Rb2Zn3SiAs4 (#21), (101)-oriented surface by r2SCAN => E_ad (intact H2, r2SCAN) -0.07 eV
Sc5GeTe4 (I4/m), (001) surface by r2SCAN => E_ad (intact H2, r2SCAN) -0.21 eV
SnGeO4 (#65), (010)-oriented surface by r2SCAN => E_ad (intact H2, r2SCAN) -0.17 eV
lead vanadate fluorapatite (Pb5V3O12F), (10-11)-oriented surface by r2SCAN => E_ad (intact H2, r2SCAN) -0.06 eV
K3BiSe3 (#198), (100)-oriented surface by r2SCAN => E_ad (intact H2, r2SCAN) -0.06 eV
orthorhombic Cu2ZnSiS4, (010)-oriented surface by r2SCAN => E_ad (intact H2, r2SCAN) -0.05 eV
zinc-blende CdTe (#216), (210)-oriented surface by r2SCAN => E_ad (intact H2, r2SCAN) -0.06 eV
Bi3SbO7 (#2), (110)-oriented surface by r2SCAN => E_ad (intact H2, r2SCAN) -0.06 eV
NbMnGe (#189), (11-21)-oriented surface by r2SCAN => E_ad (intact H2, r2SCAN) -0.63 eV
rock-salt ZrC (#225), (100)-oriented surface by r2SCAN => E_ad (intact H2, r2SCAN) -0.12 eV
CaTi2SnO6 (#31), (010)-oriented surface by r2SCAN => E_ad (intact H2, r2SCAN) -0.08 eV
MgRuO4 (#13), (110)-oriented surface by r2SCAN => E_ad (intact H2, r2SCAN) -0.15 eV